First-principles data

Formula; Symmetry; System; Method; Remark; Defect formation energy [eV]
orthorhombic Fe₂Pt₃Ni₃; #47; Hᵢ[0] center, 32-atom supercell, elemental reference states; r2SCAN meta-GGA; -; 0.55
Zr₂TaSnSe₈; -; Ta_Zr[0] center (site 1 of 2) in a sheet, 36-atom supercell, elemental reference states; HSE06 hybrid DFT; doubtful: it includes the strain energy of another functional's geometry; 1.83